At the RPA@PBEsol//r²SCAN+rVV10 level, the reaction O(surface) + H2S(g) → S(surface) + H2O(g) on initially bare α-MoO3(010), after replacing 7.0 O per nm² by S (1.29 nm² supercell) (remark: not checked against measurements; the slab may be too thin) shows an average reaction energy from zero to this coverage of -0.22 eV.
At the ωB97M-V/SMD//B3LYP-D4 level, the first transition state for cleavage of the Al–N bond in the AlN cluster model Al(OH)2(H2O)-NHAl(OH)2(H2O) by HF2⁻ in aqueous solution (3 further explicit waters, etchant at 1 mol/L, a path on which the metal first binds the new group; at this point: Al-F forms) shows a Wiberg index of the developing Al···F bond of 0.15.
At the r²SCAN+rVV10 level, acetic acid adsorbed on fluorinated hexagonal La2O3(0001), with 15.0 F per nm² (molecularly adsorbed at 0.83 per nm²) (remark: one of several forms of this termination; the surface is metastable, as it has a lower form) shows an adsorbate charge state from Bader charge analysis (net charge, electron gain negative) of 0.03 e and a VL shift upon adsorption of -0.77 eV.
According to DD-PBE0 on r²SCAN geometries, an interstitial Ir in PSG, P/Si = 0.125 (averaged over the lowest-energy site in each cell) (remark: not checked against measurements; the glass is a bond-switching model) has a (+3/+2) CTL above the VBM of 1.66 eV, a (+2/+1) CTL above the VBM of 4.29 eV, a (+1/0) CTL above the VBM of 4.63 eV and a (0/-1) CTL above the VBM of 7.10 eV.
According to HSE, a Ga dopant on a Ti site in rutile (TiO2) (spin state with total moment 1 μB for defect charge 0 and 0 μB for defect charge -1) (remark: depends on the cell's size; the host itself traps this carrier about as well) has a (0/-1) CTL above the VBM of 0.32 eV and a (0/-1) CTL below the CBM of 3.10 eV.
At the PBEsol ΔSCF on r²SCAN+rVV10 geometries level, a Cl atom (bonded to 4 Ta of the surface) of reacted TaCl5 (split into Cl3Ta (on Ta) and 2 × Cl (on Ta)) on pristine tantalum (110) substrate (adsorbed at a surface density of 0.81 × 10¹⁴ per cm²) (remark: its lab check passed, but had no case like this; other products may be lower) shows a Cl 2p3/2 core-level binding energy relative to EF (calibrated against one experimental peak) of 199.89 eV.
At the G0W0@ωB97X-D3(BJ)//ωB97X-D3(BJ) level, gaseous Y(EtCp)2 (name: bis(ethylcyclopentadienyl)yttrium) (remark: not checked against measurements) shows a binding energy of occupied level 1, counted from the highest, with levels of like energy grouped of 4.7 eV, a binding energy of occupied level 2, counted from the highest, with levels of like energy grouped of 8.3 eV, a binding energy of occupied level 3, counted from the highest, with levels of like energy grouped of 8.5 eV, a binding energy of occupied level 4, counted from the highest, with levels of like energy grouped of 8.8 eV, a binding energy of occupied level 5, counted from the highest, with levels of like energy grouped of 12.1 eV and a binding energy of occupied level 6, counted from the highest, with levels of like energy grouped of 12.3 eV.
At the ωB97M-V//ωB97X-D3(BJ) level, e + Co(CO)2(NO)(pyridine) → Co(CO)2(NO)⁻ + pyridine (dissociative attachment, gas phase) (py: pyridine) (remark: not checked against measurements; spin-contaminated) shows a thermodynamic threshold energy at 0 K of -0.49 eV.
At the r²SCAN level, heavily Si-doped AlN (P6₃mc) at a doping level of 6.7×10²⁰ cm⁻³ (1.39% of Al replaced) (neutral-dopant supercell, cell held at the pristine r2SCAN lattice, mirror-only site symmetry, spin-orbit coupling omitted) (remark: not checked against measurements; another form is close in energy, and other methods may prefer it; other states lie between the host-like edges) shows a calculated change in Eg with doping (host-like valence edge to host-like conduction edge) of 0.013 eV.
At the ωB97M-V/SMD//B3LYP-D4 level, the wet-etch step in which aqueous F⁻ breaks the Si-Ge bond of the SiGe cluster model Si(GeH3)(SiH3)(OH)-GeH3 (explicit solvation by 3 further H2O, 1 mol dm⁻³ etchant, by an associative mechanism) (remark: this method missed its lab check; no saddle was found, so a constrained structure stands in for it) shows a Gibbs free energy of TS2 (Si–Ge bond cleavage) relative to the separated reactants at 25 °C of 38.7 kJ/mol.
At the optB88-vdW//rev-vdW-DF2 level, COOH on Mo(110) with 1.8 preadsorbed CH2CHCHCH2 per nm² (supercell area of 1.12 nm²) (remark: the same calculation in rev-vdW-DF2 missed its lab check on clean surfaces; the layer has a lower arrangement that the search missed) shows a formation energy relative to H2O(g), CH4(g) and H2(g) of 0.39 eV and an adsorption energy relative to that on the clean surface (positive = destabilized) of -0.12 eV.
At the HSE06 on r²SCAN geometries level, a Zn atom (bonded to 4 O at 1.87 to 1.99 Å) in amorphous Ga-Zn-O with Ga:Zn = 1:1 (pristine, quenched model 6) (remark: such values missed their lab check; a learned potential made the glass) shows a ⁶⁷Zn quadrupole coupling constant (C_Q) of -17.0 MHz.
At the ωB97M-V/C-PCM//B3LYP-D4 level, aqueous-phase Si–N bond scission by F⁻/NH4⁺ in the SiN_x model cluster Si(NHSiH3)2(NH2)-NH2 (explicit solvation by 3 extra waters, 1 molar etchant in preassociated form, associative channel, distinct from the lowest channel identified) (remark: this method missed its lab check; ωB97M-V's Si-N barriers are far below those from measured etch rates) shows a Gibbs free energy barrier at 25 °C (largest rise from the reactants or any preceding minimum) of 54.6 kJ/mol.
According to rev-vdW-DF2, Zr in place of one Ir atom 0.8 Å below the Si-terminated IrSi(011) surface (axes b < a < c) (remark: this method missed its lab check on pure metals) has a substitutional energy of Zr at the Ir site (μ_Zr and μ_Ir from the pure solids) of -0.01 eV.
According to ωB97M-V//ωB97X-D3(BJ), the gas-phase dissociation Cu(nacnac)(CNMe)⁻ → Cu(CNMe)⁻ (as loosely held pieces) + nacnac (CNMe: methyl isocyanide, nacnac: N,N'-dimethyl-2,4-pentanediiminato) (remark: not checked against measurements; the ion is at best metastable; a dipole-bound anion wouldn't show in this basis) has a 0 K dissociation energy of 3.16 eV.
At the rev-vdW-DF2 level, an adsorbed OH layer on ZrAl3(110) (D0₂₃ structure, Al-terminated) (supercell area of 1.47 nm²) (remark: not checked against measurements; the surface itself rearranges; at best metastable in rev-vdW-DF2; may be far too high, as forms that rebuild the surface were set aside) shows a ΔEf per adsorbate at 19.0 nm^-2 vs. H2O(g) and H2(g), mean of -1.27 eV.
At the r²SCAN level, Cr segregated to the coincidence interface between Ru(0001) and O-terminated alpha-quartz SiO2(0001) (most stable interstitial site, one solute atom per 0.82 nm², matched at 13:4 surface cells, rotated by 13.9°, SiO2 strained by -0.9% and -0.9%) (remark: not checked against measurements; an idealized interface, with no sites tried inside the SiO2) shows an energy of the segregated solute minus that of the solute on a substitutional site in bulk Ru of -2.11 eV.
At the r²SCAN level, a Ga atom (bonded to 4 O at 1.85 to 1.89 Å) (the 3rd highest in coupling of 3 such) in amorphous In-Ga oxide (In:Ga = 1:5) (defect-free, quenched sample 7) (remark: such values missed their lab check; a learned potential made the glass) shows a quadrupole interaction constant C_Q of the ⁷¹Ga nucleus of 9.7 MHz and an electric field gradient asymmetry parameter of 0.26.
According to r²SCAN on r²SCAN+rVV10 geometries, one N2 molecule in a-SnO2 (at the minimum-energy site of one simulation cell, centre 2.13 Å from the closest atom of the guest-free glass, closest contact N···Sn = 2.26 Å) (remark: not checked against measurements; a learned potential made the glass; for the intact gas, which may also react with the glass) has an energy of solution from the gas phase (negative if energetically favourable) of 2.35 eV.
At the LC-ωPBE-D3(BJ)/SMD//B3LYP-D4 level, In-P bond breaking by H2O in the water-solvated In(OH)2(H2O)-PH2 cluster model of InP (extra explicit H2O: 4, medium: pure water, reaction: hydrolysis) (remark: this method missed its lab check; the metal has fewer neighbors than in many solids, so may react far more easily than its film; the metal may hold too few waters; ωB97M-V's barriers on metals are below measured ones) shows a Gibbs free energy barrier at 25 °C (largest rise from the reactants or any preceding minimum) of 80.5 kJ/mol and a decadic logarithm of the Eyring–Polanyi rate per bond in s⁻¹ at 25 °C in neat water of -1.3.
According to r²SCAN, an O atom (neighbours Ga at 1.85 Å (which has 4 O), Zn at 1.97 Å (3 O), Zn at 2.04 Å (5 O), Zn at 2.21 Å (4 O); 2.92 Å from the defect) at an O vacancy (charge 0; the missing O was bonded to 1 Ga and 3 Zn; nearest metals Ga at 1.6 Å, Zn at 1.6 Å, Zn at 2.1 Å, Zn at 2.4 Å and Ga at 3.4 Å) in non-crystalline In–Ga–Zn oxide with [In]:[Ga]:[Zn] = 1:3:6 (remark: not checked against measurements; a learned potential made the glass; with the core hole its sign may differ) has an initial-state oxygen 1s core-electron binding energy minus its mean value in the film without defects of 0.15 eV and a defect-induced initial-state shift in the O 1s binding energy of the same atom of 0.59 eV.
According to r²SCAN+rVV10, the Cu(100) surface carrying 3.9 adsorbed fluorine atoms per nm², with no termination before adsorption (1.01 nm² supercell) has a number of back bonds broken in the simulation cell of 0.
At the rev-vdW-DF2 level, an ordered monolayer of the aminosilane C12H29NSi (O-H* + R-SiMe2(NMe2) → O-SiMe2R* + HNMe2, R = octyl) on α-Al2O3(1-102), hydroxylated with 4.1 singly coordinated (terminal) OH and 4.1 bridging OH per nm² (surface density 2.74 molecules per nm², 2 in each cell) (remark: this kind of calculation missed its lab check) shows a coating thickness t (highest atom of the surface before coating to highest atom of the monolayer, H ignored) of 8.8 Å.
At the LAK on r²SCAN geometries level, an O atom (bonded to 4 Zn; 3.72 Å from the defect) at an O vacancy holding one H (charge -1; as H on metal; the missing O was bonded to 1 Ga and 3 Zn; nearest metals Ga at 1.7 Å, Zn at 1.8 Å, Zn at 2.3 Å, Zn at 2.6 Å and Zn at 3.1 Å) in amorphous Ga-Zn-O with Ga:Zn = 1:5 (remark: such values missed their lab check; a learned potential made the glass; it may ionize in a larger cell; metals trap two of the electrons, and in HSE06 such forms are almost never as stable as charge +1) shows a ¹⁷O quadrupolar coupling constant C_Q of 3.39 MHz.
At the HSE06 on r²SCAN geometries level, a Zn atom (bonded to 4 O; to 5 O without the defect; 2.26 Å from the defect) at an O vacancy with one H 2.1 Å away (charge -1; as H on metal; the missing O was bonded to 2 In and 2 Zn; the metals nearest to the vacant site are Zn at 1.7 Å, In at 2.0 Å, Zn at 2.3 Å, In at 2.6 Å and Zn at 2.6 Å) in amorphous In-Zn-O with In:Zn = 1:3 (remark: such values missed their lab check; a learned potential made the glass; it may ionize in a larger cell; metals trap two of the electrons, and in HSE06 such forms are almost never as stable as charge +1) shows a ⁶⁷Zn quadrupole coupling constant (C_Q) of -13.5 MHz.
At the r²SCAN+rVV10 level, the reaction Si-O + HBr → Si-Br + H-O of one molecule with one Si-O bond in amorphous SiOₓ with x = 1.75 (modelled as Si40O70) (at one 1.63 Å bond picked for a low transition state, with the attacked Si bonded to 3 O and 1 Si, and the leaving O to 2 Si at an angle of 129° to the bond, in the product) (remark: the glass is a bond-switching model) shows a net atomic charge on the attacked Si (Bader) of 2.31 e, an AIM charge on the departing oxygen atom of -1.50 e, a net Bader charge on the reacting molecule's Br of -0.67 e and a Bader charge on the transferred H atom of 0.68 e.
At the r²SCAN+rVV10 level, the band of the O-H stretch of hydrogen-bonded OH bonded to Si (the higher in wavenumber of 2 such; one mode per cell) at the reacting site after the step (O)2Hf(NEtMe)2* + H2O → (O)2Hf(NEtMe)(OH)* + HNEtMe (earlier: Hf(NEtMe)4 binds at O-H and loses NEtMe as HNEtMe, then the grafted group loses NEtMe as HNEtMe to another O-H) on amorphous SiO2 with 4.1 OH/nm² (1.5 nm² surface cell) (remark: not checked against measurements; one small patch, and a learned potential made the glass; the product may have lower forms) shows a per-cell infrared absorption intensity for light polarized normal to the surface of 11 km/mol.
According to HSE, a Tc dopant on a Zr site in monoclinic ZrO2 (charge +2, spin 1/2, about C1 symmetry, nucleus: O with 1 Tc at 2.15 Å, 3 Zr at 2.18 to 2.31 Å and 2 O at 2.38 to 2.44 Å, 2.15 Å from the atom with the most spin) has an isotropic hyperfine interaction with the oxygen-17 nucleus of 2.52 MHz, a ¹⁷O dipolar hyperfine coupling T (A∥ = a_iso + 2T) of 3.16 MHz, a ¹⁷O NQCC of -4.11 MHz, an asymmetry parameter η of 0.25, a Voronoi atomic spin population ρ of -0.007 electrons and a site-projected net spin of p character (PAW sphere) of -0.012 electrons.
According to PBEsol on HSE06 geometries, a Mg dopant on a Si site complexed with a B dopant on a Si site in β-Si3N4 (charge 0, spin 1/2, about C1 symmetry, nucleus: Si with 4 N at 1.70 to 1.92 Å, 2.72 Å from the atom with the most spin) has a Voronoi atomic spin population ρ of 0.019 electrons.
At the RPBE level, Ni (Fm-3m) (fully relaxed (110)[001] shear deformation) (remark: past the first instability in PBEsol) shows a true stress in shear at 17.5% strain of 18.7 GPa, a true stress in shear at 21% strain of 21.3 GPa, a true stress in shear at 24.5% strain of 23.4 GPa, a true stress in shear at 28% strain of 24.6 GPa, a true stress in shear at 29.4% strain of 24.8 GPa and a true stress in shear at 31.5% strain of 24.7 GPa.
According to rev-vdW-DF2, the band of the rock of NH2 bonded to Al and Mo (one mode per cell) at the reacting site after the step N-H* + MoO2Cl2 → N-MoO2Cl* + HCl on AlN(10-10) surface with each top-layer Al capped by one NH2 and each top-layer N by one H (0.9 nm² surface cell) (remark: not checked against measurements; the product may have lower forms; less sure, as it couples to atoms that were held) has a per-cell infrared absorption intensity for light polarized normal to the surface of 1.0 km/mol.
According to PBEsol on HSE06 geometries, a N dopant on an O site complexed with a La dopant on a Hf site in monoclinic HfO2 (charge -1, spin 1/2, on the O site with 4 Hf at a mean 2.20 Å, about C1 symmetry, nucleus: Hf with 6 O at 2.04 to 2.29 Å and 1 N at 2.22 Å, 2.22 Å from the atom with the most spin) (remark: this charge is never the stable one; the isotropic part lacks core polarization) has an isotropic hyperfine coupling constant of ¹⁷⁷Hf of -9.32 MHz and a ¹⁷⁷Hf anisotropic hyperfine parameter b (A∥ = a + 2b) of 1.15 MHz.